DFT results

Task: estimate the HSE06 + SOC result for CdS0.75Te0.25/GaSb, strained to GaSb (110).
Answer: hole barrier from the first layer into the second -1.36 eV, theoretical first layer's gap 1.35 eV and theoretical second layer's gap 0.593 eV

Q: What does r²SCAN+rVV10 give for ScNiSb(110)/SrSiO3(11-1)?
A: The work of separation is 0.865 J/m², the shortest distance across is 2.10 Å and the interface dipole is 0.786 eV.

Q: What does r²SCAN+rVV10 with HSE06 band edges give for C2/m SrBi2O4(100) on F-43m AlSb(110)?
A: The valence offset (film less substrate) is -3.34 eV and the conduction offset (film less substrate) is -1.36 eV.

Q: What does r²SCAN+rVV10 give for Cd(0001) bonded to PbWO4(001)?
A: The spacing is 2.73 Å.

Task: estimate the r²SCAN+rVV10 with HSE06 band edges result for WS2 on arsenene.
Answer: electron barrier from the lower sheet into the upper -0.234 eV

Task: estimate the r²SCAN+rVV10 result for Pm-3m CsHgF3(100) on R-3m BaSiF6(11-20).
Answer: work of separation 0.526 J/m², shortest distance across 2.35 Å and interface dipole -0.566 eV

Q: What does r²SCAN+rVV10 give for RbHoO2(10-14)/CaF2(111)?
A: The work of separation is 0.563 J/m², the shortest distance across is 2.35 Å and the interface dipole is -1.17 eV.

Task: estimate the r²SCAN+rVV10 with HSE06 band edges result for a film of MgF2(110) on AgAlS2(101).
Answer: valence offset (film less substrate) -4.71 eV and conduction offset (film less substrate) 1.73 eV

Measurements on Ni3Si (Pm-3m) find a formation enthalpy of -35.5 kcal/mol (β', cubic).
Q: What does r2SCAN give for β1-Ni3Si?
A: The energy of formation is -0.4 eV/atom.

Task: estimate the r²SCAN+rVV10 result for NiCl2(0001)/WSe2(0001).
Answer: work of separation 0.315 J/m², shortest distance across 3.75 Å and interface dipole 0.000453 eV

Task: estimate the r²SCAN+rVV10 result for Nb(100)/In2Ge2O7(010), coincidence cell 2.
Answer: shortest distance across 2.08 Å and interface dipole -0.765 eV

Q: What does r²SCAN+rVV10 give for La2BiO2(101)/InTe(111)?
A: The work of separation is 0.954 J/m², the shortest distance across is 3.11 Å and the contact potential is -2.67 eV.